We ran PET-MAD-S 1.6 (machine-learned potential) on tetragonal KGaSnS4 (space group #82) (ε_biax = +0.75% in the (001) plane) and found that its volume is 28.5 Å³/atom. When orthorhombic MgCuAl (space group #74) (P = 20 GPa) is calculated with EAM (force field), the volume is 14.2 Å³/atom. We ran PBE0 on rhombohedral ordered Hg0.4Zn0.6S (space group #160) (uniaxial [11-20] strain of +1%) and found that its volume is 22.3 Å³/atom. When tetragonal CsHS (space group #87) is calculated with SCAN0, the volume is 25.8 Å³/atom.